First-principles data

Calculations on an Al/Ga$_{2}$AsSb(110) stack with r2SCAN yield an interfacial energy per unit area (γ$_{int}$) of 0.77 J m-2.
With r2SCAN+rVV10, we obtain for Pmmn TaNi3(001) on R-3m MgCN2(01-12) a smallest cross-interface atomic separation of 2.02 Å and an interface dipole potential of 1.13 eV.
With r2SCAN, we obtain for C in place of Si at the interface of Al(001) on Si(001) (1.69×10¹⁴ per cm²) (remark: the contact is strongly strained; an idealized interface; this method failed its lab check) a substitutional impurity energy in the bulk of the silicon, referenced to the principal interfacial site of 1.16 eV, an energy at the substitutional site in the sixth Si atomic layer relative to the main interface site of 1.13 eV, an energy change on moving the impurity from the main interface site to a substitutional site in the third atomic layer of Si of 1.01 eV, a relative energy (Si site in the 2nd Si atomic layer vs. main interface site) of 0.87 eV, an energy with respect to the main interfacial site when replacing Si in the first atomic layer of silicon of 0.00 eV and a ΔE (interstitial in Al bulk minus main interface site) of 0.96 eV.
With r2SCAN with HSE06 band edges, we obtain for a LaGa$_{2}$/diamond(111) stack (remark: this method failed its lab check) a barrier height Φ$_{Bn}$ of 3.50 eV and a barrier height Φ$_{Bp}$ of 1.80 eV.